Computed values

Formula	Symmetry	System	Theory	out-of-plane strain normal to (0001) [%]
PbFe2TiO6	R3	+1% biaxial strain in the (0001) plane	DFT-PBEsol	-0.986
Ca3Ag3PAs2	P-6	-2.4% equibiaxial strain in (0001)	DFT-PBEsol	1.829
SnSi5C6	P3m1	+1.2% equibiaxial strain in (0001)	DFT-PBE	-0.263
WC-type MoN	P-6m2	+0.8% biaxial strain in the (0001) plane	DFT-r2SCAN	-0.502
HfZrN2	P-6m2	-1% biaxial strain in the (0001) plane	DFT-PBEsol	0.513
NaBaBi	P-62m	+2.25% equibiaxial strain in (0001)	DFT-PBEsol	-1.386
Ga2InAl2N5	R3m	-2% equibiaxial strain in (0001)	DFT (LDA)	0.708
HfZrTiN3	P3m1	+1.5% biaxial strain in the (0001) plane	DFT-PBEsol	-1.222
CdCl2	R-3m	+1% equibiaxial strain in (0001)	PBE+D3(BJ)	-1.018
Sn3Si7	R3m	-1% biaxial strain in the (0001) plane	DFT-PBEsol	0.483
Hf2Ta2NbC5	R-3m	+1% equibiaxial strain in (0001)	DFT-PBEsol	-0.642
CaCuP	P6_3/mmc	-0.5% equibiaxial strain in (0001)	DFT-r2SCAN	0.375
Sn2SSe3	P3m1	+2% biaxial strain in the (0001) plane	PBE+D3(BJ)	-2.369
Au5Sn	R32	-1.5% biaxial strain in the (0001) plane	DFT-PBE	1.762
FePdSi4	R-3m	-2.25% equibiaxial strain in (0001)	DFT-r2SCAN	1.653
GaAl3O6	R3	+1.5% equibiaxial strain in (0001)	DFT (LDA)	-0.854